DFT results

Compound  Space group  Method  Remark  Magnetic moment [μB/atom]
In3Ti  I4/mmm, No. 139  r²SCAN  -  0.00
Ag2CdSiTe4  Pmn21  r²SCAN  -  0.00
MgCr2O9P2  Pnma, No. 62  r2SCAN+U  the magnetic order is undecided  0.43
In5Ta5O4(CN2)F20  Cm  HSE06  -  0.00
Bi4Ag3La3  I-43d, No. 220  HSE06  -  0.00
Pd5Ni2  I4/mmm, No. 139  r²SCAN  -  0.46
SnY3Se2  P-3m1, No. 164  r²SCAN  -  0.00
Mo3Sb4AsTe2  I4/mmm  r2SCAN+rVV10  -  0.00
V6Ti4TlCsO24  R-3, No. 148  HSE06  -  0.00
Ga2GeO5  Pnnm, No. 58  r²SCAN  -  0.00
Ta2CuC  P63/mmc  PBEsol  -  0.00
Cu4Pt  I4/m, No. 87  r²SCAN  -  0.00
Tb4YN3  R3m  r²SCAN  4f moments left out  0.00
AlTlF6  Fm-3m, No. 225  r²SCAN  -  0.00
VCa2O4  P21/c, No. 14  r2SCAN+U  the magnetic order is undecided  0.14
SrLu2NiO5  Pnma  r²SCAN  -  0.00
Fe2CoN3  Imm2, No. 44  r²SCAN  -  0.00
Na11Ca2Sc2As3  P-3m1  r²SCAN  -  0.00
Al4Ni5Ge  R-3m, No. 166  r²SCAN  -  0.00
Ta2O3Cl3  Pmmm, No. 47  HSE06  -  0.00
C10H8B2F2  P-1, No. 2  r2SCAN+D4  -  0.00
CdCs2GeTe4  C2, No. 5  r2SCAN+rVV10  -  0.00
BeMg3S4  I-42m, No. 121  r²SCAN  -  0.00
BiTiSbO6  P312  vdW-DF-cx  -  0.00